Computed values

## hydroxyl-covered anatase TiO₂(001) with a terminal OH density of 4.7 × 10¹⁴ cm⁻², C atom (bonded to H, C and N; 2.3 Å above the adsorbate-free surface's top heavy atom) of intact adsorbed imidazole, coverage = 0.78/nm2
r2SCAN on r2SCAN+rVV10 geometries results
remark: the real surface's full reconstruction is left out
net Bader charge of the carbon atom in the ground state: 0.41 e
C Bader charge (core-hole state, incl. hole charge): -0.75 e
Bader electrons gained by the adsorbate upon core-hole creation (overestimates the charge transfer): 0.12